Simulation summary

* Cu$_2$GeTe$_3$ (space group Imm2), substitutional Cd on the Cu site, 25% Cd-doped: LDA density of states within about 0.4 eV of the Fermi level 0.247 states/eV per atom
* SrWGaO$_5$ (space group C2/c): rev-vdW-DF2 density of states within about 0.4 eV of the Fermi level 0.363 states/eV per atom
* Hf3AlCN (space group P-3m1): HSE12 (remark: doubtful: the average over energy may be far from the value at the Fermi level itself, and can even change the other way) density of states within about 0.4 eV of the Fermi level 0.262 states/eV per atom
* Hf$_3$S$_4$Te$_2$ (space group P3m1): rev-vdW-DF2 density of states within about 0.4 eV of the Fermi level 0.205 states/eV per atom
* HfCuZn$_4$ (space group Cmmm): GGA-PBEsol density of states within about 0.4 eV of the Fermi level 0.367 states/eV per atom
* Mn$_3$Fe$_3$Pt$_2$Ni$_4$ (space group P2/m), neutral Pt-on-Mn antisite (next to 4 Mn, 6 Ni and 2 Pt), 36-atom host supercell: GGA-PBEsol density of states within about 0.4 eV of the Fermi level 0.928 states/eV per atom, spin polarisation near the Fermi level -17.97 %, net spin moment of the cell 38.45 μB, largest spin moment on one atom 3.180 μB
* BaPd$_4$B (space group Pnma), substitutional Au on the Pd site (11-fold site), sublattice concentration 1/16: GGA-PBEsol density of states within about 0.4 eV of the Fermi level 0.306 states/eV per atom
* ScCu$_4$Al (space group F$\bar{4}$3m), neutral interstitial N atom, 24-atom host supercell: LDA density of states within about 0.4 eV of the Fermi level 0.332 states/eV per atom
* L12 Pt$_3$Sn, substitutional Ga on the Sn site, sublattice concentration 1/8: r²SCAN density of states within about 0.4 eV of the Fermi level 0.353 states/eV per atom
* Al (space group I4/mmm): r²SCAN density of states within about 0.4 eV of the Fermi level 0.373 states/eV per atom
* HfZrSn$_2$Se$_8$ (space group P$\bar{1}$): r²SCAN density of states within about 0.4 eV of the Fermi level 0.238 states/eV per atom
* Pt5Pd2Zn (space group I4/mmm), Au substituting for Pt (next to 8 Pt and 4 Zn), 1 in 25: HSE density of states within about 0.4 eV of the Fermi level 0.692 states/eV per atom